Compound	Space group	System	Theory	Remark	Result
gaseous SiH(NsBu2)	-	name: (di-sec-butylamido)hydridosilicon	ωB97X-D3(BJ)	-	distance from central Si to ligand H 1.528 Å; Si–N distance 1.706 Å; angle between the Si–H and Si–N bonds 97 deg
one extra H2O molecule (intact or dissociated into two OH groups) in amorphous In-Ga-Zn-O (In:Ga:Zn = 3:1:2)	-	at a site beside a void where it rests at charge 0 as two hydroxyls, with O bonded to Zn at 1.97 Å, Zn at 2.04 Å, In at 2.34 Å, and O bonded to Zn at 1.95 Å, Zn at 2.16 Å, In at 2.28 Å, Fermi level at the conduction band minimum, against water vapour	DD-PBE0	a learned potential made the glass; not checked against measurements, and a related check on crystals missed; without dispersion; one site in one model	defect formation energy, q = 0 -0.40 eV
bixbyite In2O3	Ia-3	Mo on In's site, on the 24d site with 6 O neighbours at a mean 2.19 Å	r2SCAN with HSE06 band edges	a lower state may be missing; such peaks were too low in GaN	PL peak position for radiative hole capture by the +2 charge state 1.01 eV
hydrogen-passivated silicon (110) surface outside the reaction site	-	reaction SiH4(g) → SiH3* + H* (dissociative adsorption) at two bonded surface atoms (bare Ge and bare Ge), periodic surface cell, 1.25 nm²	rev-vdW-DF2//r2SCAN+rVV10	not checked against measurements	adsorption energy prior to reaction, negative for binding -0.29 eV; reaction energy relative to the separated reactants -1.40 eV
the reaction Ti(CH2)* → Ti* + CH2* on Si-terminated C54-TiSi2(111)	-	-	harmonic transition-state theory on rev-vdW-DF2	this method missed its lab check on barriers; the saddle has no imaginary mode on a rigid slab	log10 k_f(200 °C) in s⁻¹ 3.8; log10 k_f(300 °C) in s⁻¹ 5.4; log10 k_f(400 °C) in s⁻¹ 6.5; log₁₀(k_−1/s⁻¹), reverse step, per site with θ = 1 for each reacting adsorbate, T = 300 °C 8.0
the aqueous cleavage of the Si-Si bond of SiH2(SiH3)-SiH3 (a cluster model of silicon) by HF with HCl	-	3 further explicit waters, etchant at 1 mol/L, its parts already together, direct path with no adduct	r2SCAN-D4/SMD//B3LYP-D4	this method missed its lab check; a structure keeps a stray imaginary mode	Gibbs free energy of the reactant complex relative to the separated reactants at 25 °C 31.8 kJ mol⁻¹
low-density a-InGaZnO4 (ρ = 5.53 g/cm³)	-	Zn atom (bonded to 4 O at 1.90 to 2.09 Å), defect-free, melt-quenched sample 8	LAK on r2SCAN geometries	such values missed their lab check; a learned potential made the glass	⁶⁷Zn quadrupole coupling C_Q (eQV_zz/h) 35.9 MHz
amorphous In-Ga-O with In:Ga = 1:5	-	In atom (with a share of the trapped electrons; neighbours O at 2.09, 2.21, 2.27 and 2.51 Å; nearest metal In at 2.77 Å; 4.6 Å from the defect) at interstitial H (charge -1; as a hydroxyl; nearest metals Ga at 2.4 Å, Ga at 2.7 Å, In at 2.7 Å, Ga at 2.9 Å and Ga at 3.6 Å)	r²SCAN	a learned potential made the glass; metals trap two of the electrons, and in HSE06 such forms are almost never as stable as charge +1; includes a lasting rearrangement of the glass	increase in s-electron count within the atomic sphere relative to the same atom without the defect 0.13